DFT results

With r2SCAN, we obtain for Ti migration in bulk Rh (remark: this method missed its lab check) a vacancy-mediated migration barrier of substitutional Ti on Rh sites, as an Ti–vacancy pair of 2.00 eV.